First-principles data

When the Σ21 (111) twist grain boundary in fcc Ir is calculated with r2SCAN, the min. Ir-Ir interatomic distance, d_min is 2.55 Å.